Simulation summary

Au substituting for Zn (site 3 of 5) in MgZn5S5Se [Pm] (1 in 20) was studied in vdW-DF2, where its net spin magnetisation per cell equals 0.998 μ_B and its highest spin magnetic moment among all atomic sites equals 0.236 μ_B.
tetragonal MnCoRh2Al4 [No. 107] was studied in r2SCAN (remark: doubtful), where its density of states N(E) averaged over approximately EF ± 0.4 eV equals 0.326 states/eV per atom, its spin polarisation near the Fermi level equals 0.73 % and its highest spin magnetic moment among all atomic sites equals 2.683 μ_B.
Within mBEEF, tungsten-site rhenium (site 2 of 3) in tetragonal TiW7 [No. 115] (sublattice concentration 1/28) is found to have a density of states N(E) averaged over approximately EF ± 0.4 eV of 0.614 states/eV per atom.
Within AM05, tin-site bismuth (site 1 of 3) in monoclinic LaPtSn2 [No. 11] (sublattice concentration 1/16) is found to have a density of states N(E) averaged over approximately EF ± 0.4 eV of 0.374 states/eV per atom.
Mn substituting for Si in NiSi2 [Fm-3m] (1 in 16) was studied in PET-OMat-S (machine-learned potential), where its substitution energy E_sub equals 0.04 eV.
Within TM, orthorhombic Ta4CdRh11 [No. 38] (dopants on nearby sites) (remark: doubtful: it includes the strain energy of another functional's geometry) is found to have an energy change ΔE on forming the pair from isolated defects of -0.221 eV.
tetragonal EuAu2Ge2 (100) [No. 139] (slab thickness = 6.6 Å) was studied in r2SCAN, where its density of states N(E) averaged over approximately EF ± 0.2 eV equals 1.064 states/eV per atom, its spin polarisation near the Fermi level equals 44.70 % and its highest spin magnetic moment among all atomic sites equals 6.560 μ_B.
monoclinic Si4SOSe6 [No. 8] was studied in LDA, where its computed band-gap energy equals 2.00 eV.
Within TM, a neutral Mg vacancy (14-fold site) in CaMg8Al4 [C2/m] (26-atom cell, from the pure elements) (remark: doubtful: it includes the strain energy of another functional's geometry) is found to have an E_f of 1.25 eV.
Within HSE06, platinum-site zinc in rhombohedral Sr2PtPd3 [No. 166] (sublattice concentration 1/4) is found to have a substitution energy E_sub of 0.49 eV.
Within HSE06+D3(BJ), a neutral Al vacancy in AlBrI2 [Cm] (36-atom cell) is found to have a computed largest energy gap near the Fermi level of 2.104 eV and a highest spin magnetic moment among all atomic sites of 0.176 μ_B.
rhombohedral Nb6Cu7 (10-11) [No. 166] (slab thickness = 12.6 Å) was studied in r²SCAN+SOC, where its work function φ equals 3.94 eV.